DFT results

1. orthorhombic N₂VW (space group Imm2), (100)-oriented surface, 5.7 Å film: PBE average nearest-neighbour interatomic distance 2.025 angstrom, distance between the top and bottom atomic planes of the slab 4.047 angstrom, shortest interatomic distance 1.973 angstrom
2. tetragonal AsCdCo (space group P4/nmm), (100)-oriented surface, 6.0 Å film: PBEsol average nearest-neighbour interatomic distance 2.456 angstrom, distance between the top and bottom atomic planes of the slab 4.452 angstrom, shortest interatomic distance 2.244 angstrom
3. InGaAsSb (space group Pmm2), (100) surface, 19.7 Å film: PBE average nearest-neighbour interatomic distance 2.634 angstrom, distance between the top and bottom atomic planes of the slab 18.57 angstrom, shortest interatomic distance 2.468 angstrom
4. cubic iron (Fe) (space group Fm-3m), (110)-oriented surface, 9.6 Å film: PBEsol (remark: doubtful) average nearest-neighbour interatomic distance 2.322 angstrom, distance between the top and bottom atomic planes of the slab 8.157 angstrom, shortest interatomic distance 2.289 angstrom
5. orthorhombic Mo₂Si₆W (space group C222), (001)-oriented surface, 19.7 Å film: r2SCAN average nearest-neighbour interatomic distance 2.521 angstrom, distance between the top and bottom atomic planes of the slab 17.64 angstrom, shortest interatomic distance 2.429 angstrom
6. rhombohedral C₂TaTi (space group R-3m), (11-20)-oriented surface, 9.3 Å film: PBEsol average nearest-neighbour interatomic distance 2.120 angstrom, distance between the top and bottom atomic planes of the slab 7.718 angstrom, shortest interatomic distance 2.044 angstrom
7. orthorhombic Hf₂O₈TiZr (space group Cmm2), (010)-oriented surface, 6.8 Å film: PBE average nearest-neighbour interatomic distance 1.960 angstrom, distance between the top and bottom atomic planes of the slab 6.266 angstrom, shortest interatomic distance 1.794 angstrom
8. Mo2C (space group Pbcn), (010) surface, 6.1 Å film: PBE average nearest-neighbour interatomic distance 2.075 angstrom, distance between the top and bottom atomic planes of the slab 4.637 angstrom, shortest interatomic distance 2.037 angstrom
9. trigonal COTaW (space group P3m1), (11-20)-oriented surface, 4.5 Å film: PBE average nearest-neighbour interatomic distance 1.967 angstrom, distance between the top and bottom atomic planes of the slab 4.755 angstrom, shortest interatomic distance 1.927 angstrom
10. tiemannite (mercuric selenide), (110)-oriented surface, 8.7 Å film: r2SCAN average nearest-neighbour interatomic distance 2.600 angstrom, distance between the top and bottom atomic planes of the slab 7.017 angstrom, shortest interatomic distance 2.598 angstrom
11. orthorhombic cadmium diphosphide (CdP₂) (space group Pna2₁), (010)-oriented surface, 5.5 Å film: r2SCAN average nearest-neighbour interatomic distance 2.321 angstrom, distance between the top and bottom atomic planes of the slab 3.916 angstrom, shortest interatomic distance 2.196 angstrom
12. monoclinic Al₂AsGa₃Sb₄ (space group Cm), (010)-oriented surface, 8.6 Å film: PBEsol average nearest-neighbour interatomic distance 2.567 angstrom, distance between the top and bottom atomic planes of the slab 7.184 angstrom, shortest interatomic distance 2.435 angstrom
13. AuCu I, (110)-oriented surface, 6.0 Å film: PBEsol average nearest-neighbour interatomic distance 2.643 angstrom, distance between the top and bottom atomic planes of the slab 4.005 angstrom, shortest interatomic distance 2.619 angstrom
14. matlockite-type BaFCl (space group P4/nmm), (100) surface, 10.9 Å film: r2SCAN average nearest-neighbour interatomic distance 2.770 angstrom, distance between the top and bottom atomic planes of the slab 8.860 angstrom, shortest interatomic distance 2.513 angstrom
15. tetragonal AuPb₄Rh (space group I422), (100)-oriented surface, 7.1 Å film: PBE average nearest-neighbour interatomic distance 2.802 angstrom, distance between the top and bottom atomic planes of the slab 5.585 angstrom, shortest interatomic distance 2.724 angstrom
16. orthorhombic hafnia (HfO₂) (space group Pca2₁), (100)-oriented surface, 7.8 Å film: PBEsol average nearest-neighbour interatomic distance 1.987 angstrom, distance between the top and bottom atomic planes of the slab 7.281 angstrom, shortest interatomic distance 1.955 angstrom
17. rhombohedral Pb₅S₃SeTe (space group R3m), (11-20)-oriented surface, 4.3 Å film: PBEsol average nearest-neighbour interatomic distance 2.752 angstrom, distance between the top and bottom atomic planes of the slab 2.465 angstrom, shortest interatomic distance 2.688 angstrom
18. rock-salt hafnium monocarbide, (110)-oriented surface, 9.9 Å film: PBE average nearest-neighbour interatomic distance 2.227 angstrom, distance between the top and bottom atomic planes of the slab 8.058 angstrom, shortest interatomic distance 2.172 angstrom
19. ZrGeO4 (space group I-4m2), (100) surface, 5.7 Å film: PBEsol average nearest-neighbour interatomic distance 1.865 angstrom, distance between the top and bottom atomic planes of the slab 4.690 angstrom, shortest interatomic distance 1.761 angstrom
20. rhombohedral BiIn₂P (space group R3m), (11-20)-oriented surface, 8.8 Å film: PBEsol average nearest-neighbour interatomic distance 2.631 angstrom, distance between the top and bottom atomic planes of the slab 7.962 angstrom, shortest interatomic distance 2.539 angstrom
21. orthorhombic GeNbSi₃W (space group Amm2), (010)-oriented surface, 6.9 Å film: PBEsol average nearest-neighbour interatomic distance 2.575 angstrom, distance between the top and bottom atomic planes of the slab 5.146 angstrom, shortest interatomic distance 2.466 angstrom
22. monoclinic NbSi₄W (space group C2/m), (100)-oriented surface, 8.0 Å film: PBEsol average nearest-neighbour interatomic distance 2.550 angstrom, distance between the top and bottom atomic planes of the slab 6.386 angstrom, shortest interatomic distance 2.526 angstrom
23. BN (space group F-43m), (110) surface, 5.1 Å film: PBE average nearest-neighbour interatomic distance 1.486 angstrom, distance between the top and bottom atomic planes of the slab 3.825 angstrom, shortest interatomic distance 1.461 angstrom
24. TiGeSi (space group F222), (110) surface, 8.5 Å film: PBE average nearest-neighbour interatomic distance 2.547 angstrom, distance between the top and bottom atomic planes of the slab 7.609 angstrom, shortest interatomic distance 2.498 angstrom
25. NbP2 (space group C2/m), (100) surface, 3.9 Å film: PBEsol average nearest-neighbour interatomic distance 2.312 angstrom, distance between the top and bottom atomic planes of the slab 2.110 angstrom, shortest interatomic distance 2.050 angstrom
26. GaIn₂S₃, 2D sheet: PBEsol average nearest-neighbour interatomic distance 2.386 angstrom, z_max − z_min of the atomic positions 4.983 angstrom, unit cell dimension a 6.486 angstrom, average distance between In and its 4 nearest neighbours 2.565 angstrom, average distance between Ga and its 4 nearest neighbours 2.395 angstrom
27. orthorhombic B₂CoW₂ (space group Immm), (100)-oriented surface, 4.7 Å film: PBEsol average nearest-neighbour interatomic distance 2.046 angstrom, distance between the top and bottom atomic planes of the slab 3.092 angstrom, shortest interatomic distance 1.809 angstrom
28. trigonal NiSeTe (space group P3m1), (11-20)-oriented surface, 3.7 Å film: PBEsol average nearest-neighbour interatomic distance 2.342 angstrom, distance between the top and bottom atomic planes of the slab 2.244 angstrom, shortest interatomic distance 2.320 angstrom
29. rhombohedral AlInO₃ (space group R3c), (11-20)-oriented surface, 10.4 Å film: PBE average nearest-neighbour interatomic distance 1.926 angstrom, distance between the top and bottom atomic planes of the slab 9.668 angstrom, shortest interatomic distance 1.814 angstrom
30. TiMo2 (space group Fmmm), (010) surface, 11.4 Å film: PBE average nearest-neighbour interatomic distance 2.689 angstrom, distance between the top and bottom atomic planes of the slab 9.172 angstrom, shortest interatomic distance 2.640 angstrom
31. monoclinic AlGaIn₂N₄ (space group Cm), (010)-oriented surface, 5.0 Å film: PBE average nearest-neighbour interatomic distance 1.942 angstrom, distance between the top and bottom atomic planes of the slab 3.582 angstrom, shortest interatomic distance 1.823 angstrom
32. tetragonal BLaNNi (space group P4/nmm), (100)-oriented surface, 7.5 Å film: PBE average nearest-neighbour interatomic distance 1.862 angstrom, distance between the top and bottom atomic planes of the slab 5.609 angstrom, shortest interatomic distance 1.384 angstrom